r2SCAN on HSE06 geometries run on monoclinic HfO₂ in P2₁/c, O–Si defect pair (Oᵢ–Si_Hf), charge state -1, total spin 1/2, approximate point group C1 (remark: this charge is never the stable one) finished: N↑ − N↓ summed over all Hf atoms = -0.01 electrons, N↑ − N↓ summed over all O atoms = 1.00 electrons, N↑ − N↓ summed over all Si atoms = 0.01 electrons
ωB97M(2)//PBE0-D3(BJ) run on gas-phase reaction InEt2(hmds) + NH3 → InEt(NH2)(hmds) + C2H6, hmds: bis(trimethylsilyl)amido (remark: not checked against measurements) finished: enthalpy change of the reaction at 298 K = -40.3 kJ/mol
r2SCAN ΔSCF on r2SCAN+rVV10 geometries run on α-cristobalite SiO₂(101) slab with single (Q3) silanols at a coverage of 4.9 nm⁻², Si atom (in C4H11O2Si; bonded to 2 O and C, and to O of the surface) of the adsorbed product of the step O-Si(nPr)(OMe)2* + H2O → O-Si(nPr)(OH)(OMe)* + MeOH (earlier: Si(nPr)(OMe)3 binds at O-H and loses OMe as MeOH), surface concentration Γ = 0.61 nm⁻² (remark: not checked against measurements; the product may have lower forms) finished: core-level Si 2p3/2 binding-energy shift (relative to Si bonded to 3 O and C in gaseous Si(nPr)(OMe)3) = 0.65 eV, initial-state part of the Si 2p3/2 shift (relative to Si bonded to 3 O and C in gaseous Si(nPr)(OMe)3) = 1.20 eV, final-state (screening) part of the Si 2p3/2 shift (relative to Si bonded to 3 O and C in gaseous Si(nPr)(OMe)3) = -0.55 eV
LAK run on cubic AgCd in Pm3̄m, geometry optimized at the r²SCAN level (remark: the lattice has imaginary phonons at 295 K in one or more functionals) finished: average Fermi velocity = 16.0 ×10⁵ m/s
CCSD(T)//ωB97X-D3(BJ) run on the gas-phase dissociative ionization e⁻ + CF3OCF=CF2 → CF2OCFCF2⁺ + F + 2 e⁻, parent molecule: perfluoro(methyl vinyl ether) finished: thermodynamic threshold (T = 0 K) = 13.53 eV
LC-ωPBE-D3(BJ)/SMD//B3LYP-D4 with no outer waters run on the aqueous equilibrium [Ti(OH)4(H2O)2] + C4H4O4 ⇌ [TiO(C4H2O4)(H2O)3] + 2 H2O, ligand, in any protonation state: maleate (remark: not checked against measurements, and ωB97M-V/SMD's mean absolute error on binding constants is 8.1 log units) finished: log10 equilibrium constant (25 °C) = 9.2
ωB97X-D3(BJ) run on vapor-phase SiH₂ insertion into a bond of GeH₄ producing GeH₃SiH₃ finished: separation in the product of the germanium and hydrogen atoms whose bond was cleaved = 3.20 Å, Mayer bond order of the broken Ge-H bond in the product = 0.00, new Ge–Si bond length in the product = 2.36 Å, Mayer bond order of the new Ge-Si bond in the product = 0.96, new Si–H bond length in the product = 1.49 Å, Mayer bond order of the new Si-H bond in the product = 0.95
optB88-vdW//rev-vdW-DF2 run on atomic H adsorbed on Al-terminated θ-CuAl2(001) precovered with 15.7 Al per nm², 1.46 nm² cell (remark: the same calculation in rev-vdW-DF2 missed its lab check on clean surfaces) finished: H₂(g)-referenced formation energy = -0.12 eV, change in adsorbate binding energy from the clean surface (positive = weakened, negative = strengthened) = 0.02 eV
HSE06 on r2SCAN geometries run on amorphous Ga2O3, O atom (neighbours Ga at 1.82 Å (which has 3 O), Ga at 1.87 Å (4 O), Ga at 1.99 Å (5 O); 3.69 Å from the defect) at interstitial H (charge 0; as a hydroxyl; nearest metals Ga at 2.2 Å, Ga at 2.6 Å, Ga at 2.7 Å, Ga at 2.7 Å and Ga at 2.7 Å) (remark: not checked against measurements; a learned potential made the glass; this form is never the stable one in HSE06) finished: ¹⁷O isotropic hyperfine coupling constant = -64.7 MHz, ¹⁷O hyperfine tensor eigenvalue closest to zero = -54.1 MHz, ¹⁷O hyperfine principal value (intermediate in magnitude) = -54.5 MHz, ¹⁷O hyperfine tensor eigenvalue of greatest magnitude = -85.5 MHz
ωB97M-V/SMD//B3LYP-D4 with no outer waters run on [Co(C₃H₄N₂)(OH)(H₂O)₄]+ (solvent: water), octahedral, quartet, ligand bound by 1 ring N, protonated at ring N; ligand, in any protonation state: imidazole finished: IAO charge on Co = 1.39 e, intrinsic atomic orbital charge on the imidazole ligand = 0.13 e, partial charge on the hydroxide ligand from intrinsic atomic orbital analysis = -0.79 e, mean net charge per inner-sphere water molecule in the intrinsic atomic orbital basis = 0.07 e, charge of the most positive hydrogen atom in the intrinsic atomic orbital basis = 0.426 e, Co spin population = 2.78
r2SCAN-D4//ωB97X-D3(BJ) run on dissociative electron ionisation of an isolated SnCl₂(C₂H₄) molecule into SnCl(C₂H₄)⁺, atomic chlorine and 2 outgoing electrons (remark: not checked against measurements) finished: thermodynamic threshold (T = 0 K) = 10.58 eV
ωB97M-V//PBE0-D3(BJ) run on gas-phase reaction [Au(Me-amd)]2 → 2 Au(Me-amd), Me-amd: N,N'-dimethylacetamidinato (remark: not checked against measurements) finished: enthalpy of dissociation at 298 K = 470.5 kJ/mol, ΔGr at 298 K and 1 bar = 404 kJ/mol, ΔGr at 500 K and 1 bar = 356 kJ/mol, ΔGr at 700 K and 1 bar = 308 kJ/mol
r²SCAN run on rhombohedral LiNbO₃ in R3c, structure type LiNbO₃, shear plane (0001), shear direction [21̄1̄0], other σij = 0 finished: volumetric strain at a shear strain of 1.4% = 0.0 %, volumetric strain at a shear strain of 3.5% = 0.2 %, volumetric strain at a shear strain of 7% = 0.7 %, volumetric strain at a shear strain of 10.5% = 1.5 %, volumetric strain at a shear strain of 12.2% = 2.2 %, volumetric strain at a shear strain of 14% = 3.0 %
ωB97M-V//ωB97X-D3(BJ) run on the gas-phase dissociation ZrCl2(OMe)⁺ → ZrCl2⁺ + OCH3 (remark: not checked against measurements) finished: energy change on dissociation at 0 K = 5.27 eV
r2SCAN+rVV10 run on single Bi atom on freestanding monolayer 1H-WSe₂ with a V_W defect (remark: this method missed its lab check) finished: Eb at the lowest-energy site, relative to the free atom (positive = bound) = 3.05 eV, energy at the top of the pass-through barrier, relative to the atom far from the sheet = -0.64 eV, adsorption energy at the most stable site relative to bulk Bi, negative if more stable than the bulk = -0.51 eV, transition-state energy of through-layer migration, bulk bismuth as reference = 1.91 eV, energy at the global minimum site vs. adatom on the pristine sheet = -2.76 eV, relative energy of the pass-through transition state (zero: adatom on pristine sheet) = -0.35 eV
transition-state theory on rev-vdW-DF2//r2SCAN+rVV10 run on NH₂/NH-terminated amorphous Si₃N₄ (4.3 NH₂/nm², 4.3 NH/nm²), hexamethyldisilazane adsorbed, supercell area 1.16 nm², p_gas = 10 Pa (remark: not checked against measurements; one patch of a glass that a learned potential made; the slab has a lower form) finished: log10(equilibrium coverage) of the molecularly adsorbed species at 250 °C, as a fraction of sites and with reactions neglected = -7.8
CCSD(T)//ωB97X-D3(BJ) run on gaseous BH2(AsH3), name: (arsine)dihydridoboron (remark: not checked against measurements; the neutral has a lower form) finished: vertical IP = 6.68 eV, adiabatic ionisation energy = 6.48 eV, AEA (anion rearranges) = 3.49 eV
HSE06 ΔSCF on r2SCAN+rVV10 geometries run on silicon (100) surface in the 2×1 reconstruction with one hydrogen atom bonded to each dimer atom, C atom (in C2H5; bonded to 2 H and C, and to Si of the surface) of reacted C2H4 (turned into C2H5 (with H from the slab, on Si)), surface concentration Γ = 0.85 nm⁻² (remark: other products may be lower) finished: C 1s core-electron binding energy (CEBE) from the adsorbate-free substrate's vacuum level on a scale anchored to one measured line = 288.78 eV
HSE06 (relaxed in HSE06) run on N_O defect in amorphous InGaZnO₄ with a low mass density of 4.75 g cm⁻³, O site with d(O–Ga) = 1.81 Å and d(O–In) = 2.05, 2.21 Å in the defect-free cell (remark: a learned potential made the glass; not checked against measurements, and a related check on crystals missed; the RPA puts such levels lower in energy; one site in one model; may include the glass's own relaxation) finished: transition level (+1/−1) below Ec = 1.28 eV
HSE06 on r2SCAN geometries run on amorphous oxide with a metal composition of In:Ga:Zn = 3:2:1, O atom (bonded to 1 In and 2 Ga at 1.85 to 2.20 Å), sample 2, generated by quenching, no defect introduced (remark: such values missed their lab check; a learned potential made the glass) finished: nuclear quadrupole coupling constant C_Q of ¹⁷O = 6.31 MHz
ωB97M-V without VV10//ωB97X-D3(BJ) run on gaseous ZnH, name: zinc monohydride (remark: not checked against measurements) finished: mean electronic polarisability at zero frequency = 6.04 Å³
PBEsol + transition-state theory with r2SCAN vibrations run on HfSi in Pnma, Hf-Si divacancy (remark: the same calculation in r2SCAN missed its lab check on diffusion in compounds; a lower path may exist) finished: log10 of the defect diffusion coefficient along the c axis in cm²/s at 300 °C = -19.5
r2SCAN + harmonic transition-state theory run on V_O defect in the interface region of a-SiO₂ on a-InGaZnO₄, interface model 2, 3.4 Å into the amorphous InGaZnO4 from interface 2, total charge +1, reaction: H in the O vacancy → the vacancy + H on a nearby anion (remark: one path at one site in one model; an end point may not be fully relaxed; only H's modes are counted; no tunnelling; not checked against measurements) finished: kH/kD for the forward reaction at 125 °C = 1.7, kH/kD for the forward reaction at 400 °C = 1.5, kinetic isotope effect on the reverse rate constant, kH/kD, at 125 °C = 5.8, kinetic isotope effect on the reverse rate constant, kH/kD, at 400 °C = 2.9
r2SCAN+rVV10 run on AlCl3 adsorbed on hydroxylated bixbyite In2O3(111), with 3.4 bridging OH per nm², coverage 0.56 per nm², intact (remark: at best metastable, as a reacted form is lower in r2SCAN+rVV10) finished: min. d(Cl–In), adsorbate Cl to surface In = 2.78 Å, min. d(Al–O), adsorbate Al to surface O = 1.76 Å, shortest H-bond distance r(H···Cl), surface O-H donor = 2.24 Å, maximum adsorption-induced Al–Cl bond length change = 0.146 Å